First-principles data

According to DFT-HSE06, the magnesium zinc oxide Mg<sub>2</sub>ZnO<sub>3</sub> (space group P-3m1) has a net moment of 0.00 μB/atom.
At the r2SCAN+U level, Ni2GeO4 (space group Imma) shows a bulk modulus of 191 GPa. As measured, Ni2GeO4 (Fd-3m) has a bulk modulus of 203 GPa.
According to DFT-r2SCAN, Be<sub>6</sub>BCl<sub>3</sub>F<sub>12</sub> (space group R-3m) has a hole self-trapping energy of 0.59 eV and a depth of the self-trapped hole's level of 1.66 eV.
At the DFT-r2SCAN level, Ti<sub>3</sub>Li<sub>2</sub>Si<sub>3</sub>C (space group P6<sub>3</sub>/mcm) shows a volume of 13.2 Å³/atom.
At the r2SCAN+rVV10 level, Bi<sub>4</sub>SnInTi<sub>6</sub>Cs (space group R3m) shows a density of 7.20 g/cm³, an energy above competing phases of 87 meV/atom, a cohesive energy of 3.88 eV/atom and a states at Fermi level of 0.74 per eV per atom.
At the DFT-r2SCAN level, the (111) surface of Cs2TiI6 (space group Fm-3m) shows an ionization energy of 5.72 eV.
According to DFT-r2SCAN, Nb<sub>16</sub>Ca<sub>6</sub>TlRbO<sub>32</sub> (space group P2) (remark: with most of the surface rearranged) has a mean surface energy of the equilibrium shape of 0.60 J/m², a share of the equilibrium shape on its main form of face of 74 %, a flatness of the equilibrium shape of 5.43, an elongation of the equilibrium shape of 1.03, a sphericity of the equilibrium shape of 0.58 and a formation energy of a 5 nm particle of -2.689 eV per atom.
According to DFT-r2SCAN, ReW<sub>2</sub>La<sub>2</sub>SrN<sub>9</sub> (space group P-1) has a density of 6.53 g/cm³ and an energy above competing phases of 30 meV/atom.
At the DFT-r2SCAN level, intermetallic Ti<sub>4</sub>Re<sub>3</sub>Pd (111) (space group P4/mmm) shows a surface energy of 2.94 J/m2.
According to r2SCAN+rVV10, the titanium cadmium boride Ti<sub>2</sub>Cd<sub>2</sub>B<sub>3</sub> (space group Cmcm) has a density of 6.70 g/cm³, an energy above competing phases of 74 meV/atom, a cohesive energy of 5.16 eV/atom and a states at Fermi level of 0.33 per eV per atom.
At the r2SCAN+rVV10 level, GaRh<sub>4</sub>GeAs<sub>2</sub> (space group Pm) shows a net moment of 0.00 μB/atom.
At the r2SCAN+U+rVV10 level, the copper oxide Cu<sub>4</sub>O<sub>3</sub> (space group I4<sub>1</sub>/amd) shows a bulk modulus of 142 GPa.
At the r2SCAN+U level, the zinc manganese iron oxide Zn<sub>11</sub>Mn<sub>6</sub>Fe<sub>6</sub>O<sub>32</sub> (space group R32) shows a net moment of 0.00 μB/atom.
According to DFT-r2SCAN, cubic perovskite MoNaO<sub>3</sub> (211) has an adsorption energy of whole H2 in r2SCAN of -0.11 eV.
According to DFT-r2SCAN, Ca4Al2Sb2Se3 (space group C2/m) has a net moment of 0.00 μB/atom.
At the r2SCANh level, Si<sub>15</sub>BC<sub>16</sub> (space group P3m1) shows an energy of formation of -0.22 eV/atom.